Computed values

r²SCAN+rVV10 predicts that a surface O atom (bonded to Ru, and to W of the adsorbate; 0.9 Å above the adsorbate-free surface's top heavy atom) beside the adsorbed product of the step WF6 → WF5* + F* on (2×2)-O/Ru(0001) (0.25 ML, hcp hollow) (coverage 0.99 × 10¹⁴ cm⁻²) (remark: the product may have lower forms) has an internuclear distance of the oxygen-ruthenium bond of 2.03 Å and an O(surface)-W(adsorbate) bond distance of 1.77 Å.

TASK on r²SCAN geometries gives SiGe (F-43m) with Mg on 1.56% of the Si sites (3.7×10²⁰ cm⁻³) (ordered alloy, periodic array of neutral dopants, at the undoped r2SCAN lattice, no spin-orbit coupling) (remark: not checked against measurements; its carriers are neither clearly free nor bound) a doping-induced conduction band edge shift (aligned at the host cores) of 0.038 eV, an unfolded spectral weight of the conduction band minimum of 98 %, a Mg character at the bottom of the conduction band of 0.1 % and a minority-spin CBM minus majority-spin CBM of 0.001 eV.